diamond (carbon), Ni(C), charge +1, spin 1/2, about C2v symmetry, nucleus: Ni with 4 C at 1.75 to 1.78 Å, part of the defect and with the most spin
functional: HSE06
remark: transition-metal guests' couplings missed their lab check; the orbital term is left out, and may be large
⁶¹Ni anisotropic hyperfine coupling (A_∥ − A_iso)/2: -46.3 MHz

HfSiO4 (space group I41/amd), Ni on Hf's site, charge -1, spin 3/2, about Cs symmetry, nucleus: Ni with 6 O at 1.99 to 2.13 Å, part of the defect and with the most spin
functional: DD-PBE0 on HSE06 geometries
remark: transition-metal guests' couplings missed their lab check; the orbital term is left out, and may be large
⁶¹Ni anisotropic hyperfine coupling (A_∥ − A_iso)/2: 15.2 MHz